With harmonic transition-state theory on rev-vdW-DF2, we obtain for the reaction Ru(Me-amd)2(CO)2* → Ru(CH3NC(CH3)NCH2)(Me-amd)(CO)2* + H* on Ru(10-15) precovered with 10.6 B per nm² (1.69 nm² cell, Me-amd: N,N'-dimethylacetamidinate) (remark: this method missed its lab check on clean surfaces' barriers; the barrier may be far too high, as the path may not begin at the reactant's lowest pose; the surface itself rearranges; the search may have missed a lower arrangement of the layer; may be too fast, as any rise to the separated fragments isn't counted) a log10 of the reactive sticking coefficient at 300 °C of 0.0.

With harmonic transition-state theory on rev-vdW-DF2, we obtain for the reaction MoO2(acac)2* → MoO2(CH3C(O)CC(CH3)O)(acac)* + H* on Mo(110) precovered with 4.6 H per nm² (1.75 nm² cell, acac: acetylacetonate) (remark: this method missed its lab check on clean surfaces' barriers; may be too fast, as any rise to the separated fragments isn't counted) a log10 of the reactive uptake coefficient at 300 °C, excluding site blocking by the layer of 0.0.

Calculations on the decomposition of surface-bound SiH4 to surface-bound SiH3 and H on Rh(211) with 5.6 coadsorbed Cl atoms per nm² (surface cell area 1.07 nm²) with harmonic transition-state theory on RPBE//rev-vdW-DF2 (remark: any barrier to entering the layer is left out; no saddle, as the path falls straight to the products) yield a log10 of the reactive uptake coefficient at 300 °C, excluding site blocking by the layer of -6.9.

Calculations on the reaction IrCp(CO)2* → Ir(CO)2* + (Cp)* on Ir(111) precovered with 1.9 (Cp) per nm² (surface cell area 1.61 nm²) with harmonic transition-state theory on optB88-vdW//rev-vdW-DF2 (remark: the same calculation in rev-vdW-DF2 missed its lab check on clean surfaces' barriers; the layer has a lower arrangement that the search missed; may be too fast, as any rise to the separated fragments isn't counted) yield a log10 of the reactive uptake coefficient at 300 °C, excluding site blocking by the layer of 0.0.